DFT results

wurtzite AlN with 16.7% B on the cation sublattice, fully relaxed, single Al40B8N48 SQS | LDA (remark: the same calculation in r2SCAN+rVV10 missed its lab check) | thickness-mode electromechanical coupling coefficient kt² 5.5 %
the CsCl-type NiAl(110) / Si-terminated fluorite NiSi2(111) junction, listed from the bottom up, matched at 12:11 surface cells, strained by up to 1.8%, each crystal's close-packed rows turned from the last one's by 6° | RPBE (remark: the same calculation in r2SCAN missed its lab check; an idealized interface) | work of adhesion of NiSi2 on NiAl 1.61 J m⁻²
coherently strained Pt on Ir(100) | PBEsol (remark: the same calculation in r2SCAN+rVV10 missed its lab check on wetting; the program warned about an electronic state) | −E_ads per atom for the first monolayer, relative to free atoms (positive = bound) 6.94 eV
scandium trialuminide (Al3Sc) (Pm-3m, cubic), interstitial scandium | PBEsol + transition-state theory with r²SCAN vibrations (remark: the same calculation in r2SCAN missed its lab check on diffusion in compounds; its lowest form is Sc on Al's site plus Al interstitial) | base-10 logarithm of the defect diffusivity in cm²/s at 300 °C -9.2
Si–Kr pair (neutral atoms, isolated), head-on impact, CM-frame energies, lowest electronic state obtained | scalar-relativistic ωB97M-V (remark: not checked against measurements) | r_min(E = 1000 eV) 0.508 Å | r_min(E = 3000 eV) 0.3317 Å
tetragonal (P42/nmc) phase of Hf0.5Zr0.5O2 doped with Eu on 6.25% of cation sites, with 1.56% of the O sites vacant for charge compensation, fully relaxed, single Hf15Zr15Eu2O63 SQS | r²SCAN+rVV10 | average volume per cation 33.69 Å³
clean ruthenium (0001) surface, reaction Ru(chd)(CO)3 → Ru(chd)(CO)3* (between the inhibitors; Ru(chd)(CO)3 = tricarbonyl(1,3-cyclohexadiene)ruthenium) at a full inhibitor layer of pyridine (bound by pyridine → pyridine*; 2.5 per nm²), surface cell area 1.57 nm², p = 10 Pa | transition-state theory on r²SCAN+rVV10 (remark: not checked against measurements; from a constrained structure, not a true saddle; the inhibitors move aside, over an unknown barrier; the top may be a constrained point on the way into the layer; with estimated vibrations) | log10 of the net rate per site in s⁻¹ at 150 °C, for this reaction in the absence of competing ones -8.1 | log10 of the net rate per site in s⁻¹ at 250 °C, for this reaction in the absence of competing ones -7.2 | log10 of the net rate per site in s⁻¹ at 350 °C, for this reaction in the absence of competing ones -6.6
the aqueous cleavage of the B-O bond of B(OH)2-OSi(OH)3 (a cluster model of borosilicate glass) by water (helped by H2PO4⁻), 3 further explicit waters, etchant at 1 mol/L, associative path | B3LYP-D4/C-PCM (remark: this method missed its lab check) | free energy difference at 25 °C between the two points that fix the ωB97M-V barrier (upper minus lower) 23.7 kJ/mol
AlH2F adsorbed on the Al/Co-terminated CoAl(110) surface | optB88-vdW//rev-vdW-DF2 (remark: the same calculation in rev-vdW-DF2 missed its lab check) | E_ads (negative if bound) -3.25 eV | formation energy with Al(s), HF(g) and H2(g) as reference states -3.92 eV
monoclinic HfO2(-111) hydroxylated to 2.3 bridged and 2.3 terminal OH groups/nm², surface Hf atom (bonded to 6 O, and to Cl of the adsorbate; 1.8 Å below the adsorbate-free surface's top heavy atom; one of 3 alike) beside reacted HfCl4 (split into Cl3Hf (on Hf and O) and Cl (on Hf)), areal coverage of 0.76 per square nanometer | r²SCAN ΔSCF on r²SCAN+rVV10 geometries (remark: its lab check passed, but had no case like this; other products may be lower; less sure for a transition metal in a compound) | Hf 4f7/2 BE shift from the substrate signal 0.10 eV | initial-state contribution to the Hf 4f7/2 core-level shift relative to the substrate peak 0.08 eV | Hf 4f7/2 final-state shift vs. the substrate line 0.02 eV
gaseous NO3, name: the neutral radical of the nitrato ligand | ωB97M-V without VV10//ωB97X-D3(BJ) | μ_tot 0.12 D
amorphous SiO2 with 4.1 OH groups/nm², surface Si atom (bonded to 3 O, and to S of the adsorbate; 1.7 Å below the adsorbate-free surface's top heavy atom) beside the adsorbed product of the step OH* + EtSH → SEt* + H2O, areal coverage of 0.69 per square nanometer | r²SCAN ΔSCF on r²SCAN+rVV10 geometries (remark: its lab check passed, but had no case like this; one small patch, and a learned potential made the glass; the surface is metastable, as it has a lower form; the product may have lower forms) | Si 2p3/2 XPS peak position on a binding-energy scale zeroed at the adsorbate-free surface's vacuum level and calibrated with one measured line 108.37 eV | Si 2p3/2 BE shift from the substrate signal -0.49 eV | initial-state contribution to the Si 2p3/2 core-level shift relative to the substrate peak -0.18 eV | Si 2p3/2 final-state shift vs. the substrate line -0.31 eV
GaAs (F-43m) with Zn on 1.56% of the Ga sites (3.4×10²⁰ cm⁻³), periodic array of neutral dopants, at the undoped r2SCAN lattice, no spin-orbit coupling | TASK on r²SCAN geometries (remark: the same calculation in HSE06 missed its lab check) | theoretical change in Eg on adding as many holes to the undoped host in jellium 0.004 eV | optical gap widening in a charged cell of the undoped host with as many holes and a uniform negative background 0.288 eV | optical effective mass m*_opt of the dopant-free host with as many holes and a uniform neutralizing background 0.385 mₑ | ħω_p (unscreened, undoped host with jellium background, equal hole density) 1.11 eV
fluorinated β-Ga2O3 (010) surface with an F coverage of 11.6 nm⁻², ligand transfer F* + TiCl4 → Cl* + TiFCl3, which hands Cl to a top Ga atom (originally bonded to 3 F and 2 O; already with 1 Cl in place of as many F), periodic surface cell, 1.37 nm² in area | RPBE//r²SCAN+rVV10 (remark: r2SCAN+rVV10 missed its lab check on barriers; a higher saddle may lie on the way; a lower path may exist; the surface is metastable, as it has a lower form) | intrinsic activation energy (relative to the adsorbed reactant) 1.17 eV | relative energy of the transition state, with the separated reactants as zero 1.27 eV | Ea,rev (from the adsorbed products) 0.34 eV
Sn segregated to the coincidence interface between Mo(110) and TiN(001), solute occupying the most open Mo site, one per 0.84 nm², surface cells matched 12:10, rotated by 26.2°, TiN strained -1.9% and -4.1% | r²SCAN (remark: not checked against measurements; an idealized interface, with no sites tried inside the TiN) | energy change on moving the solute from a substitutional site in bulk Mo to the segregation site -0.17 eV
alpha-Si3N4 (P31c), interstitial O | r²SCAN with HSE06 band edges (remark: a lower state may be missing) | 0–0 transition energy for electron capture starting from charge state 0 3.43 eV | lattice reorganization energy λ (e⁻ capture, initial q = 0) 3.78 eV
amorphous Ru37Ta37N26 with one Ta atom replaced by W, average over sites | r²SCAN (remark: not checked against measurements; a learned potential made the glass; only 2 sites gave a value) | E_sub (vs. bulk W and bulk Ta) 1.43 eV
gas-phase ion-pair formation e⁻ + Ta(NtBu)(OH)2 → Ta(NtBu)(OH)⁺ + OH⁻ + e⁻ | ωB97M-V//ωB97X-D3(BJ) (remark: not checked against measurements) | Eth (thermochemical, 0 K) 10.47 eV
S at the Σ11 (113)[1-10] symmetric tilt grain boundary in fcc Rh, most stable interstitial site, one solute atom per 0.84 nm² | r²SCAN (remark: this method missed its lab check) | energy change on moving the solute from a substitutional site in bulk Rh to the segregation site -0.64 eV
clean molybdenum (110) surface, reaction Mo(CO)6 → Mo(CO)5* + CO* at a full inhibitor layer of bis(dimethylamino)dimethylsilane (bound by SiMe2(NMe2)2 → SiC6H17N2* + ½ H2; 2.0 per nm²), 1.54 nm² of surface per supercell | rev-vdW-DF2//r²SCAN+rVV10 (remark: not checked against measurements; the inhibitors move aside, over an unknown barrier) | E(adsorbed products) − E(separated reactants) -2.59 eV
cyclo[CH2CH2CH2CH2CH2] adsorbed on N-terminated ε-TaN(10-11) | r²SCAN+rVV10//rev-vdW-DF2 (remark: the same calculation in rev-vdW-DF2 missed its lab check on binding energies) | adsorption free energy in the harmonic approximation at 200 °C and 10 Pa 0.30 eV | adsorption free energy in the harmonic approximation at 300 °C and 10 Pa 0.54 eV | adsorption free energy in the harmonic approximation at 400 °C and 10 Pa 0.79 eV
an As vacancy near the interface of Al2O3 on cation-terminated In0.5Ga0.5As(001), 7.9 Å into the In0.5Ga0.5As from interface 2, the lower cation-terminated (001) face of In0.5Ga0.5As against Al2O3, at a site bonded to 2 Ga + 2 In | TASK (remark: one site in one model; the defect moves or rebonds away from this site; includes a wider rearrangement of the stack; not converged with the cell's size; the same calculation in HSE06 missed its lab check) | U_eff = E(q+1) + E(q−1) − 2E(q) at q = -2 -0.04 eV
zinc-blende aluminum phosphide, vacant P lattice site, charge state +3, free-carrier scattering neglected | PBEsol (partly with r²SCAN force constants) + T-matrix and Boltzmann transport (remark: the same calculation in r2SCAN missed its lab check on dopants that give free carriers; the defect's scattering is probably a little low; a lower structure may have been missed; this charge state may not be the stable one) | 300 K lattice thermal conductivity at a defect density of 1E17 cm-3 82.4 W/(m·K) | κph (T = 300 K, n_def = 1 × 10¹⁸ cm⁻³) 80.1 W/(m·K) | 300 K lattice thermal conductivity at a defect density of 1E19 cm-3 64.7 W/(m·K) | phonon thermal conductivity at 300 K and a defect density of 1 × 10²⁰ cm⁻³ 31.3 W/(m·K) | lattice thermal conductivity at 300 K for a defect concentration of 1 × 10²¹ cm⁻³ 10.4 W/(m·K)
Cl_ad on free-standing ML β-Sb | dielectric-dependent range-separated hybrid r²SCAN | preferred charge state when the Fermi level lies at the middle of the band gap -1 e | upper limit of the stable charge-state range 1 e | most negative stable charge state -1 e